Simulation summary

[rev-vdW-DF2//r2SCAN+rVV10] amorphous HfF4, reaction Hf(acac)2* + F* + Sn(acac)2(g) → Hf(acac)3* + SnF(acac)(g) at a top Hf atom (originally bonded to 6 F), 1.39 nm² slab cell (remark: not checked against measurements; a state may be metastable; crowded by its periodic images; includes a rearrangement of the surface; one site of one small amorphous model): reaction energy of the ligand's uptake = 0.27 eV
[r2SCAN+rVV10//rev-vdW-DF2] dissociation of adsorbed CH2NH2 into adsorbed CHNH2 and H on the Al/Sc-terminated Al3Sc(111) surface (remark: not checked against measurements): reaction energy with each species adsorbed separately = -0.27 eV
[LC-ωPBE-D3(BJ)/SMD//B3LYP-D4] aqueous cleavage of the Hf-O bond of Hf(OH)3-OHf(OH)3 (a cluster model of HfO2) by oxalic acid, with 3 extra explicit water molecules and 1 M etchant, route where the new group first attaches to the metal (remark: this method missed its lab check; no saddle was found, so a constrained structure stands in for it; includes the metal's uptake of water; the metal may hold too few waters; forms with a further bridge, which can be much lower, were left out): ΔG(separated reactants → Hf-O cleavage TS3) at 25 °C = -89.3 kJ mol⁻¹
[DD-PBE0] one added water molecule (whole or as two hydroxyls) in amorphous Ga-Zn oxide (Ga:Zn = 2:1), at a site beside a void where it rests at charge 0 as two hydroxyls, with O bonded to Zn at 2.03 Å, Zn at 2.10 Å, Zn at 2.11 Å, and O bonded to Ga at 1.88 Å, Zn at 2.09 Å (remark: a learned potential made the glass; not checked against measurements, and a related check on crystals missed; one site in one model): reaction energy for dissociation of the molecule into two hydroxyls = -0.25 eV
[DFT (r2SCAN)] amorphous oxide with a metal composition of In:Ga:Zn = 1:2:1, O atom (bonded to 2 Ga and 1 Zn; 3.51 Å from the defect) at interstitial H (charge -1; as H on metal; nearest metals Ga at 1.6 Å, Zn at 2.1 Å, Ga at 2.7 Å, Ga at 3.1 Å and Ga at 3.2 Å) (remark: not checked against measurements; a learned potential made the glass; usually not the lowest form at this charge; includes a lasting rearrangement of the glass; without the cell's charged background, about 0.2 eV higher per unit of positive charge; with the core hole its sign may differ): O 1s binding energy shift in the initial-state approximation, relative to the O mean in the pristine film = 0.29 eV, O 1s binding energy shift without final-state effects, relative to the same atom in the absence of the defect = 0.19 eV
[transition-state theory on ωB97M-V//PBE0-D3(BJ)] gas-phase reaction HfEt4 + H2O → HfEt3(OH) + C2H6 (remark: not checked against measurements; the reactants first form a complex; the barrier from the reactants' complex may be much higher): lg(k′/s⁻¹) at 200 °C and 100 Pa coreactant partial pressure, pseudo-first-order = 3.2, lg(k′/s⁻¹) at 300 °C and 100 Pa coreactant partial pressure, pseudo-first-order = 2.9, lg(k′/s⁻¹) at 400 °C and 100 Pa coreactant partial pressure, pseudo-first-order = 2.8
[transition-state theory on optB88-vdW//r2SCAN+rVV10] clean (110) surface of molybdenum, reaction [C6H5N]H* + Mo(NtBu)2(NMe2)2 → [C6H5N]Mo(NtBu)2(NMe2)* + HNMe2 (Mo(NtBu)2(NMe2)2 = bis(tert-butylimido)bis(dimethylamido)molybdenum) at a full inhibitor layer of aniline (bound by aniline → C6H6N* + ½ H2; 2.6 per nm²), 1.54 nm² supercell, gas pressure 10 Pa (remark: not checked against measurements; from a constrained structure, not a true saddle; with estimated vibrations): Arrhenius activation energy of the surface reaction starting from the adsorbed state at 250 °C = 1.54 eV, common logarithm of the forward reaction rate coefficient (per second, from the adsorbed state) at 250 °C = -5.3, log10 of the reverse rate constant in s⁻¹ at 250 °C = 8.5, log10 of the reactive sticking probability at 250 °C = -15.7
[rev-vdW-DF2] loss of one H atom from adsorbed CH3NC(CH3)NC to the Ru(0001) surface, leaving CH2NC(CH3)NC* and H* (remark: not checked against measurements): reaction energy with each species adsorbed separately = -0.36 eV
[r2SCAN + Boltzmann transport with a constant mean free path] orthorhombic Hf3P2 (Pnma, #62), r2SCAN-relaxed structure, b < c < a (remark: this method missed its lab check): ordinary RH at 295 K (H ∥ a, low-field limit, negative if electron-like) = -6.87 ×10⁻¹⁰ m³/C, normal Hall coefficient at 295 K (low field along b, negative for n-type conduction) = -21.9 ×10⁻¹⁰ m³/C, ordinary weak-field Hall coefficient at 295 K with the field along the c axis (negative for electron-like carriers) = -3.61 ×10⁻¹⁰ m³/C, directionally averaged low-field Hall coefficient R0 at T = 295 K = -10.8 ×10⁻¹⁰ m³/C
[r2SCAN with HSE06 band edges] hexagonal InN, As replacing N (AsN), Δμ_As = -0.78 eV, Δμ_N = -0.2 eV, relative to the elemental phases (remark: an unsure finite-size correction; not converged with the cell's size; not checked against measurements): ΔEf(q = +1) with the Fermi energy at the VBM = 1.36 eV, formation energy with the Fermi level at midgap = 1.70 eV
[DFT (r2SCAN)] diamond cubic Si (Fd-3m, #227), O–As defect pair (O_i–As_Si), lowest formation energy configuration for each q: P_min (q = +1, EF at VBM), lowest principal value of the elastic dipole tensor Pij (P > 0 for expansion) = 3.5 eV, second-largest principal value of the elastic dipole tensor Pij at q = +1 with the Fermi level at the valence band edge (positive sign for expansion) = 3.8 eV, P1 in the +1 charge state for EF = Ev (elastic dipole principal values ordered P1 ≥ P2 ≥ P3, positive for dilatation of the crystal) = 18.5 eV
[LAK + Landauer transport] Ti-terminated rock-salt TiN(111) / Al-terminated θ-CuAl2(110) junction, bottom-to-top order, 19:7 surface-cell match, maximum strain 1.4%, 10° twist between close-packed rows of successive crystals (remark: the same calculation in r2SCAN missed its lab check on sharp joins of pure metals; an idealized interface; may not be converged): AR = 2.15 fΩ m², average electron backscattering probability at the interface for incidence from the lower TiN = 75.5 %, mean interface reflection probability for electrons from the upper CuAl2 = 63.7 %, Landauer conductance per unit cross-sectional area = 0.3231 ×10¹⁵ S/m²